DFT results

crystal, method, BE of CF4 [kJ/mol], mass density [g/cc], largest cavity diameter [Å], PLD [Å]
Rh2(acetylenedicarboxylate)(acetylenedicarboxylate)(dabco), PBE-D3, 19.3, 1.09, 6.99, 5.7
Rh2(acetylenedicarboxylate)(acetylenedicarboxylate)(dabco) at −0.4% strain, r2SCAN-D4, 21.9, 1.11, 6.89, 5.8